acac ligand detachment from Rh(acac)3* to give Rh(acac)2* + acac* on Rh(111) with B preadsorbed at 23.5 × 10¹⁴ atoms/cm², 1.57 nm² cell, acac: acetylacetonate; harmonic transition-state theory on optB88-vdW//rev-vdW-DF2 (remark: the same calculation in rev-vdW-DF2 missed its lab check on clean surfaces' barriers; the surface itself rearranges; the layer has a lower arrangement that the search missed; the search may have missed a lower arrangement of the layer; DFT didn't follow the whole path; may be too fast, as any rise to the separated fragments isn't counted); log10 of the forward rate constant in s⁻¹ (200 °C) 4.5; log10 of the forward rate constant in s⁻¹ (300 °C) 6.0; log10 of the forward rate constant in s⁻¹ (400 °C) 7.0
reaction Ru(tmm)(CO)3* → Ru(CH2C(CH)CH2)(CO)3* + H* on Ru(10-15) precovered with 8.9 O per nm², 1.69 nm² cell, tmm: trimethylenemethane; harmonic transition-state theory on optB88-vdW//rev-vdW-DF2 (remark: the same calculation in rev-vdW-DF2 missed its lab check on clean surfaces' barriers; the layer rearranges into a higher form than its reference, and a lower one may exist; an adsorbed state may be short-lived; the layer has a lower arrangement that the search missed; the search may have missed a lower arrangement of the layer; the barrier may be too low, as DFT didn't follow the whole path; may be too fast, as any rise to the separated fragments isn't counted); log10 of the forward rate constant in s⁻¹ (200 °C) -0.3; log10 of the forward rate constant in s⁻¹ (300 °C) 2.1; log10 of the forward rate constant in s⁻¹ (400 °C) 3.7
reaction (MeCp)* → cyclo[C(CH2)CHCHCHCH]* + H* on Ir(100); harmonic transition-state theory on optB88-vdW//rev-vdW-DF2 (remark: the same calculation in rev-vdW-DF2 missed its lab check on barriers); log10 of the forward rate constant in s⁻¹ (200 °C) 6.8; log10 of the forward rate constant in s⁻¹ (300 °C) 7.8; log10 of the forward rate constant in s⁻¹ (400 °C) 8.5; log10 of the backward rate constant in s⁻¹ (300 °C, per site at unit coverages) 4.0
reaction Al(CH3)2Cl* → Al(CH3)Cl* + CH3* on Al/Ni-terminated NiAl(110) precovered with 3.0 (EtCp) per nm², 1.64 nm² of surface per periodic cell; harmonic transition-state theory on r²SCAN+rVV10//rev-vdW-DF2 (remark: the same calculation in rev-vdW-DF2 missed its lab check on clean surfaces' barriers; it may split as it lands; may be too fast, as any rise to the separated fragments isn't counted); log10 of the forward rate constant in s⁻¹ (200 °C) -6.3; log10 of the forward rate constant in s⁻¹ (300 °C) -3.1; log10 of the forward rate constant in s⁻¹ (400 °C) -0.9